amorphous oxide of Ga and Zn in the atomic ratio 5:1, O atom (bonded to 2 Ga and 1 Zn at 1.83 to 1.99 Å), quenched, defect-free, sample ID 6; DFT-r2SCAN (remark: such values missed their lab check; a learned potential made the glass); ¹⁷O quadrupolar coupling constant C_Q 4.96 MHz; electric-field-gradient (EFG) asymmetry η 0.50